Al(CH3CH(CH2)CH3)I adsorbed on Al-terminated θ-CuAl2(001) by RPBE//rev-vdW-DF2 (remark: the same calculation in rev-vdW-DF2 missed its lab check) -> formation energy (against Al(s), CH4(g), HI(g) and H2(g)) 1.66 eV
near-interfacial V_O in an amorphous Al2O3/In3GaZn2O8 bilayer, both layers amorphous, 4.2 Å into the amorphous Al2O3 from interface 1, at a site bonded to 3 Al, Fermi level at the VBM of amorphous In3GaZn2O8, against O2 molecules by HISS (remark: one site in one model; not checked against measurements) -> formation energy (charge +1) 2.82 eV, formation energy (charge 0) 7.17 eV
CHC(CH)CH adsorbed on Si-terminated hexagonal MoSi2(10-11) by RPBE//rev-vdW-DF2 (remark: the same calculation in rev-vdW-DF2 missed its lab check) -> formation energy (against CH4(g) and H2(g)) 5.47 eV
CH3C(CH2)(O)C(CH2)CH2/Ru(10-11) by rev-vdW-DF2 (remark: this method missed its lab check) -> formation energy (against CH4(g), H2O(g) and H2(g)) 3.69 eV
NH2NH on the (110) surface of molybdenum precovered with 7.1 NH species per nm², 1.12 nm² cell by r²SCAN+rVV10//rev-vdW-DF2 (remark: the same calculation in rev-vdW-DF2 missed its lab check on clean surfaces; the layer rearranges into a lower form than its reference; the layer has a lower arrangement that the search missed; the search may have missed a lower arrangement of the layer) -> formation energy (against NH3(g) and H2(g)) 0.34 eV, change in adsorption energy from the clean surface (positive if weaker) 0.69 eV
CHNC(CH3)NCH on Al/Co-terminated CoAl(110) by optB88-vdW//rev-vdW-DF2 (remark: the same calculation in rev-vdW-DF2 missed its lab check) -> formation energy (against CH4(g), NH3(g) and H2(g)) 4.50 eV
substitutional nitrogen impurity (N_O) in an amorphous oxide of Ga and Zn in the atomic ratio 1:5, at an O site originally bonded to Zn at 1.85 Å, Zn at 1.94 Å, Zn at 2.02 Å, Zn at 2.44 Å, Fermi level at the conduction band minimum, against ½N2 and ½O2 by HSE06 (relaxed in HSE06) (remark: a learned potential made the glass; not checked against measurements, and a related check on crystals missed; one site in one model) -> formation energy (charge +1) 5.06 eV
CH3C(CH2)N adsorbate on Mo3Si(110), Si-terminated by RPBE//rev-vdW-DF2 (remark: the same calculation in rev-vdW-DF2 missed its lab check) -> formation energy (against CH4(g), NH3(g) and H2(g)) 3.53 eV
Mo(N(CH3)2)N adsorbed on Mo/N-terminated β-Mo2N(001) by r²SCAN+rVV10//rev-vdW-DF2 (remark: the same calculation in rev-vdW-DF2 missed its lab check) -> formation energy (against Mo(s), CH4(g), NH3(g) and H2(g)) 1.59 eV
Ir(C2H4)2/Ir(211) by optB88-vdW//rev-vdW-DF2 (remark: the same calculation in rev-vdW-DF2 missed its lab check) -> formation energy (against Ir(s), CH4(g) and H2(g)) 1.94 eV
N occupying the oxygen site in amorphous 3:2:1 In-Ga-Zn oxide, at an O site originally bonded to Ga at 1.91 Å, In at 2.17 Å, In at 2.21 Å, Zn at 2.24 Å, Fermi level at the conduction band minimum, against ½N2 and ½O2 by DD-PBE0 (remark: a learned potential made the glass; not checked against measurements, and a related check on crystals missed; one site in one model) -> formation energy (charge +1) 6.13 eV, formation energy (charge -1) 3.45 eV
F_O in low-density a-InGaZnO4 (5.53 g/cm³), at an O site originally bonded to Zn at 1.84 Å, Zn at 1.87 Å, In at 2.11 Å, Fermi level at the conduction band minimum, against ½F2 and ½O2 by HISS (remark: a learned potential made the glass; not checked against measurements; one site in one model; may include the glass's own relaxation; includes a lasting rearrangement of the glass) -> formation energy (charge +1) -1.00 eV